{"compound": "As2BaSnZn", "space_group": "P-3m1", "method": "DFT-r2SCAN", "volume [Å³/atom]": 28.0}
{"compound": "Dion–Jacobson O10RbSr2Ta3", "method": "DFT-r2SCAN", "volume [Å³/atom]": 14.7}
{"compound": "manganese monochloride (MnCl)", "space_group": "R-3m", "method": "PBE0", "volume [Å³/atom]": 24.2}
{"compound": "MnCuAuAl", "space_group": "F-43m", "method": "DFT-r2SCAN", "volume [Å³/atom]": 14.6}